Within TASK, Na2AgCl3 (space group I4/mmm) is found to have a calculated smallest direct gap of 4.983 eV.
Ga2AlBAs4(11-20) (space group R3m) (film thickness 9.6 Å) was studied in sX-LDA, where its electron affinity equals 4.48 eV.
Within PET-OMat-S (machine-learned potential), Fe5Co3Pd2(101) (space group P4/mmm) (film thickness 5.4 Å) is found to have a surface energy of 2.18 J/m2.
A Mg dopant on a Sc site (site 1 of 3) in Sc3ZrGe2C2 (space group P3m1) (on 1 of 12 sublattice sites) was studied in r²SCAN (remark: doubtful), where its substitution energy equals 2.11 eV.
Within N12-SX, Sc2Si3 (space group Fdd2) is found to have a calculated band gap of 0.00 eV.
Within GGA-PBEsol, the (110) surface of rock-salt InAs (space group Fm-3m) (4.0 Å film) is found to have a work function of 4.69 eV. Experimentally, InAs (F-43m) has a work function of 4.9 eV (single crystal, (110) face, cleaved facet).
Within HSE, In2Ti2O7(110) (space group C2/m) (film thickness 15.6 Å) is found to have an ionization potential of 8.13 eV.
MgGa2SiN4(100) (space group I-42m) (film thickness 4.5 Å) was studied in HSE, where its electron affinity equals 5.85 eV.
Within WC, the (010) surface of Rh2B (space group Pnma) (7.5 Å film) is found to have a density of states within about 0.2 eV of the Fermi level of 1.060 states/eV per atom.
Within r²SCAN+SOC, the (001) surface of BiInS3 (space group Pnma) (19.5 Å film) is found to have a surface energy of 0.12 J/m2.
Within r²SCAN+SOC, Pb substituting for Sn in Nb6MoSn (space group Pm-3) (1 in 4) is found to have a substitution energy of 0.97 eV.
InGa3Al2N3AsP2 (space group P1) was studied in HSE, where its density of states within about 0.4 eV of the Fermi level equals 0.063 states/eV per atom.
Within HSE, a neutral O-site vacancy (site 6 of 7) in Rb2Ti6O13 (space group C2/m) (42-atom simulation cell) is found to have a mean outward shift of the defect site's first shell of neighbours of 0.017 Å and a largest shift of a host atom of 0.108 Å.
Within HSE12s, Y7RuI12 (space group R-3) is found to have a largest spin moment on one atom of 0.140 μB.
A freestanding sheet of InSbSe3 (space group Cmc21) (number of layers: 1) was studied in r²SCAN+D3(BJ), where its formation energy equals -0.42 eV/atom.
Within HSE12, a sheet of ReTe2 (space group P-1) (2 layers) is found to have an electron affinity of 3.60 eV.